Simulation summary

[HSE] chalcopyrite InAgTe₂, inner-shell 3d5/2 electrons of In atoms: binding energy with respect to the top of the valence band = 441.76 eV
[r²SCAN] tetragonal TiBaO₃, inner-shell 3d electrons of Ba atoms, reference: barium, in space group 229: binding energy with respect to the top of the valence band = 777.39 eV, XPS binding energy shift = -3.11 eV, initial-state contribution to the core-level shift = -4.85 eV, final-state contribution to the core-level shift = 1.74 eV
[HSE] chalcopyrite AgAlS2 (I-42d), S 2p3/2 core level: binding energy with respect to the top of the valence band = 160.50 eV
[HSE] TiBaOF₄ (Pbcm), inner-shell 3d5/2 electrons of Ba atoms: binding energy with respect to the top of the valence band = 772.90 eV
[r²SCAN] Ga₂Te₃ (Cc), inner-shell 2p electrons of Ga atoms, reference: gallium, in space group 64: binding energy with respect to the top of the valence band = 1117.22 eV, XPS binding energy shift = 0.82 eV, initial-state contribution to the core-level shift = 0.23 eV, final-state contribution to the core-level shift = 0.60 eV
[r²SCAN] Sc₅CuSe₈ (F4̄3m), inner-shell 2p electrons of Sc atoms, reference: scandium, in space group 194: binding energy with respect to the top of the valence band = 399.71 eV, XPS binding energy shift = 1.41 eV, initial-state contribution to the core-level shift = 0.47 eV, final-state contribution to the core-level shift = 0.94 eV
[HSE] Al₇YN₈ (Cm), inner-shell 2p3/2 electrons of Al atoms: binding energy with respect to the top of the valence band = 71.19 eV
[HSE] BaZn2Si2O7 (Cmcm), Si 2p3/2 core level: binding energy with respect to the top of the valence band = 98.53 eV
[r²SCAN] rock-salt CdS, inner-shell 2p electrons of S atoms, reference: 2H-TaS2, in space group 194: binding energy with respect to the top of the valence band = 160.29 eV, XPS binding energy shift = -0.52 eV, initial-state contribution to the core-level shift = -0.83 eV, final-state contribution to the core-level shift = 0.30 eV
[r²SCAN] anatase (TiO₂), inner-shell 1s electrons of O atoms, reference: IrO2, in space group 136: binding energy with respect to the top of the valence band = 527.63 eV, XPS binding energy shift = -2.37 eV, initial-state contribution to the core-level shift = -3.41 eV, final-state contribution to the core-level shift = 1.04 eV
[HSE] VS (Cmcm), inner-shell 2p3/2 electrons of S atoms: binding energy with respect to the top of the valence band = 161.23 eV
[HSE] Sc₂Se₃ (Fddd), inner-shell 2p3/2 electrons of Sc atoms: binding energy with respect to the top of the valence band = 399.44 eV